DFT results

With harmonic transition-state theory on r²SCAN+rVV10//rev-vdW-DF2, we obtain for the reaction Ru(CH2CHCHCH2)(PhEt)* + O* → Ru(PhEt)* + CH2CHCHCH2O* on Ru(10-11) (PhEt: ethylbenzene) (remark: the same calculation in rev-vdW-DF2 missed its lab check on barriers; the barrier may be far too high, as the path may not begin at the reactant's lowest pose; an earlier saddle may be higher) a log10 of the backward rate constant in s⁻¹ (300 °C, per site at unit coverages) of 0.3.
With harmonic transition-state theory on RPBE//rev-vdW-DF2, we obtain for H loss from CH2C* to give CHC* and H* on the Al-terminated (110) facet of Al3Ti already carrying 10.7 C adatoms per nm² (1.4 nm² cell) (remark: the surface itself rearranges; the layer rearranges into a higher form than its reference, and a lower one may exist; the layer rearranges into a lower form than its reference; the layer has a lower arrangement that the search missed; counts from the reactant's rearranged layer; may include a further rebuilding of the surface) a log10 of the backward rate constant in s⁻¹ (300 °C, per site at unit coverages) of 3.7.
With harmonic transition-state theory on r²SCAN+rVV10//rev-vdW-DF2, we obtain for the decomposition of Al(CH3)2* to Al(CH3)* + CH3* on the (110) face of CoAl terminated by both aluminum and cobalt and carrying 14.3 Al adatoms per square nanometer (0.91 nm² cell) (remark: the same calculation in rev-vdW-DF2 missed its lab check on clean surfaces' barriers; no saddle, as the path falls straight to the products; the slab's lower magnetic state isn't used) a log10 of the backward rate constant in s⁻¹ (300 °C, per site at unit coverages) of 2.4.
Calculations on the reaction SiCl* + H* → HCl* + Si* on Si-terminated tetragonal MoSi2(112) precovered with 14.5 O per nm² (1.24 nm² cell) with harmonic transition-state theory on optB88-vdW//rev-vdW-DF2 (remark: the same calculation in rev-vdW-DF2 missed its lab check on clean surfaces' barriers; the surface itself rearranges; the layer rearranges into a higher form than its reference, and a lower one may exist; the layer has a lower arrangement that the search missed; the barrier may be too high, as the path starts above the reactants' lowest state; may include a further rebuilding of the surface) yield a log10 of the backward rate constant in s⁻¹ (300 °C, per site at unit coverages) of -5.8.